1. SrGeOSe₂ (P2₁2₁2₁, no. 19): r2SCAN+rVV10 E_f -1.66 eV/atom
2. LaPt2B (P6222): DFT-r2SCAN bulk modulus K 136 GPa